First-principles data

Task: estimate the rev-vdW-DF2//r²SCAN+rVV10 result for the reaction HfCp(NMe2)3 → C11H22HfN3* + H* (by C-H scission; HfCp(NMe2)3 = (cyclopentadienyl)tris(dimethylamido)hafnium) at a full inhibitor layer of (dimethylamino)dimethyl(octyl)silane (bound by SiMe2(nOct)(NMe2) → SiC11H26N* + CH3*; 1.3 per nm²) on W (110), bare (supercell area of 1.48 nm²) (remark: not checked against measurements).
Answer: ΔE$_{rxn}$ (separated reactants → adsorbed products) -0.01 eV

Task: estimate the optB88-vdW//r²SCAN+rVV10 result for trimethylgallium adsorbed on a full inhibitor layer of (dimethylamino)trimethylsilane (bound by SiMe3(NMe2) + H* → SiC3H9* + C2H7N; 2.5 per nm²) on amorphous HfO$_{2}$ with 6.7 OH/nm² (supercell area of 1.19 nm²) (remark: not checked against measurements; one patch of a glass that a learned potential made).
Answer: molecular adsorption energy (negative if bound) -0.70 eV

Task: estimate the transition-state theory on r²SCAN+rVV10 result for MoCl5 adsorbed on a full inhibitor layer of (dimethylamino)trimethylsilane (bound by SiMe3(NMe2) → SiC5H14N* + ½ H2; 2.2 per nm²), less one molecule per cell, on Ru (10-10), bare (supercell area of 0.92 nm²) (remark: not checked against measurements; r2SCAN+rVV10's magnetism here may be an artefact; the inhibitors move aside, over an unknown barrier; with estimated vibrations).
Answer: Arrhenius E$_{des}$ for intact molecular desorption at 400 °C 6.27 eV, lg(A/s⁻¹) for desorption of the undissociated molecule, T = 400 °C 19.1, lg(k$_{des}$/s⁻¹), molecular desorption, T = 250 °C -41.3, lg(k$_{des}$/s⁻¹), molecular desorption, T = 400 °C -27.8 and lg(k$_{des}$/s⁻¹), molecular desorption, T = 550 °C -19.3

Task: estimate the rev-vdW-DF2//r²SCAN+rVV10 result for the reaction Ru(EtCp)(NC4H4) → Ru(NC4H4)* + EtCp* (Ru(EtCp)(NC4H4) = (ethylcyclopentadienyl)(pyrrolyl)ruthenium) on bare TiN(100) (1.16 nm² cell) (remark: r2SCAN+rVV10 missed its lab check on barriers; a lower, reacted state exists; crowded by its periodic images).
Answer: energy barrier with respect to the adsorbed state 1.65 eV